Simulation summary

* tetragonal Zr₈Au intermetallic (I4/mmm, tetragonal), (001) slab, 6.3 Å film: HSEsol theoretical band-gap energy 0.00 eV